Simulation summary

β-germanium nitride | PBE0@PBE | computed lowest direct bandgap 3.867 eV
Na2Cs (space group P6_3/mmc, No. 194) | MS2 | N(E) within ~0.4 eV of EF 0.594 states/eV per atom
2H-WSSe (space group P63mc), sheet, 3 layers | r2SCAN (remark: doubtful) | valence band maximum below the vacuum level 3.83 eV
PbHfZr2Si2O12 (space group C2, No. 5) | PBE | computed band gap 2.18 eV
Ni2CoSi6 (100) surface (space group I4/mmm, No. 139), 3.8 Å thick layer | PW91 (remark: doubtful: it includes the strain energy of another functional's geometry) | surface energy 1.47 J m-2
zirconium triselenide (space group P2_1/m, No. 11) | PBE+D3(BJ) | N(E) within ~0.4 eV of EF 0.143 states/eV per atom
ordered In0.5Ga0.5S (space group P-6m2, No. 187), point defect H_i (q = 0), calculated in a cell of 32 atoms | PBE+D3(BJ) (remark: doubtful: the moment doesn't fit the electron count, so bands are partly filled on this k-mesh) | total magnetization of the cell 0.553 μ_B | max. atomic spin moment ms 0.020 μ_B
In2Zn2Se3S (space group P4/mmm, No. 123) | r²SCAN+rVV10 | N(E) within ~0.4 eV of EF 0.213 states/eV per atom
orthorhombic SnAg3 (100) surface, 9.8 Å thick layer | PBE | surface energy 0.55 J m-2
wurtzite ZnS (space group P63mc), (10-10) surface, 13.1 Å film | PBE0@PBE | E_vac − E_CBM 2.94 eV; vs lab value: ZnS (cubic, F-43m): electron affinity = 3.9 eV (298 K)
wurtzite aluminum nitride (10-10) surface, 13.5 Å thick layer | revTPSS (remark: doubtful: it includes the strain energy of another functional's geometry) | surface energy 2.33 J m-2
NbTiN2 (space group P3m1), C substituting for N (next to 1 Nb and 3 Ti), 5.56% C | PBE | N(E) within ~0.4 eV of EF 0.533 states/eV per atom
ordered Hf0.75Zr0.25O2 (space group I-42m, No. 121), point defect Hf_i (q = 0), 24-atom simulation cell, with respect to the elemental phases | SevenNet-0+D3(BJ) (machine-learned potential) | energy of formation 4.21 eV
AlGaPSb (space group R3m, No. 160) | PBEsol | volume per atom 24.3 A^3/atom
CsHgSb (space group P63/mmc), Te substituting for Sb, 1 in 8 | revTPSS | computed ε(lowest unoccupied) − ε(highest occupied) 0.000 eV
niobium phosphide (110) surface (space group I4_1md, No. 109), 7.0 Å thick layer | PBE (remark: doubtful: it includes the strain energy of another functional's geometry) | surface energy 2.14 J m-2
Fe7Ru (space group P-6m2), Cu substituting for Fe (site 3 of 3), 1 in 21 | PBEsol (remark: doubtful: it relaxed to a cell whose proportions differ from the given one's by over 8%) | substitutional energy 0.94 eV
Cd2PCl, thin (11-20)-oriented layer, ~9 Å thick, indexed on the ordered crystal's axes, outermost P replaced by Sb | HSE06@PBE | computed band gap 1.46 eV
Ni4FeCrS8 (space group F-43m, No. 216) | SevenNet-l3i5 (machine-learned potential) | volume per atom 15.3 A^3/atom
defect chalcopyrite mercury gallium selenide (space group I-4, No. 82), point defect Bi_Se, 5% Bi doping | LDA | total magnetization of the cell 0.978 μ_B | max. atomic spin moment ms 0.495 μ_B
WNb3 (110) surface (space group Fm-3m, No. 225), 9.2 Å thick layer | PET-MAD-S 1.6 (machine-learned potential) | surface energy 2.46 J m-2
ordered W0.5Mo0.5N (11-20) surface (space group P3m1, No. 156), 4.4 Å thick layer | PBE (remark: doubtful: it includes the strain energy of another functional's geometry) | surface energy 1.31 J m-2
ordered In0.5Ga0.5Sb (space group R3m, No. 160), point defect Te_Sb (next to 4 In), 6.25% Te doping | r2SCAN (remark: doubtful) | N(E) within ~0.4 eV of EF 0.109 states/eV per atom
α-molybdenum monoboride (110) surface, 6.6 Å thick layer | SevenNet-0 (machine-learned potential) | surface energy 2.19 J m-2
LiNaSeS (space group P3m1, No. 156) | SCAN (remark: doubtful: it includes the strain energy of another functional's geometry) | alloy formation enthalpy from the P3m1 parent compounds NaLiS2 and NaLiSe2 7.388 meV/atom
Ti2InLiO6 (space group R3, No. 146), point defect V_Ti (q = 0) (site 1 of 2), calculated in a cell of 40 atoms | BLYP | computed widest gap in the density of states around EF 2.506 eV | computed ε(lowest unoccupied) − ε(highest occupied) 0.000 eV
tetragonal zircon bismuth vanadate (110) surface, 7.8 Å thick layer | PBE | avg. NN distance rNN 1.833 Å | separation of the film's two opposite outermost atomic planes 7.112 Å | shortest interatomic distance 1.683 Å
Mg3SSe2 (10-10) surface (space group P-3m1, No. 164), 9.8 Å thick layer | LDA (remark: doubtful: it includes the strain energy of another functional's geometry) | surface energy 1.25 J m-2
V2ZrO6H2 (space group P-3m1, No. 164) | MACE-MPA-0+D3(BJ) (machine-learned potential) (remark: doubtful: it relaxed to a cell whose proportions differ from the given one's by over 8%) | shear modulus (VRH average) 17.14 GPa | Hill-averaged Young's modulus 45.37 GPa | elastic stiffness coefficient c11 123.9 GPa | elastic stiffness coefficient c12 60.71 GPa | elastic stiffness coefficient c13 23.70 GPa | elastic stiffness coefficient c33 31.24 GPa
TiGeSi (space group F222, No. 22) | LDA | N(E) within ~0.2 eV of EF 0.370 states/eV per atom
Sn6La10ICl (space group P-31m, No. 162) | MACE-MPA-0 (machine-learned potential) | K0 45 GPa
Mg2Pb (space group Fm-3m), (111) surface, 4.0 Å film | PBEsol (remark: doubtful: the gap is so narrow that the bands may be crossed or inverted) | computed lowest direct bandgap 0.113 eV